| formula | symmetry | system | theory | remark | avg. Fermi velocity vF [10⁵ m/s] |
|---|---|---|---|---|---|
| Ag2CuAl | I-4m2 | - | PBE+D3 | doubtful | 10.18 |
| α-magnesium metal | - | - | PBE+D3 | doubtful | 9.166 |
| TaGa3 intermetallic | I4/mmm | +2.4% biaxial strain in the (001) plane, other dimensions held | PBEsol+SOC | doubtful | 3.450 |
| Pt2CuAl intermetallic | I-4m2 | - | PBEsol | doubtful | 6.562 |
| hexagonal close-packed rhenium | - | -3% biaxial strain in the (10-10) plane | PBEsol | doubtful | 4.847 |
| hexagonal palladium monotelluride | - | - | RPBE | doubtful | 4.850 |
| hcp lanthanum | P63/mmc | -1.5% biaxial strain in the (10-10) plane | revTPSS | doubtful | 3.028 |
| L10 NiCu | P4/mmm | - | PBE | - | 2.703 |